| compound | case | method | remark | quadrupole coupling C_Q of ¹⁷O [MHz] | field-gradient asymmetry η |
|---|---|---|---|---|---|
| a-In-Ga-O (cation ratio In:Ga = 1:1) | O atom (bonded to 3 In and 1 Ga; 3.49 Å from the defect) at an O vacancy (charge 0; the missing O was bonded to 3 Ga; nearest metals Ga at 1.5 Å, Ga at 1.6 Å, Ga at 2.4 Å, In at 3.4 Å and Ga at 3.4 Å) | r2SCAN meta-GGA | such values missed their lab check; a learned potential made the glass | -2.24 | 0.74 |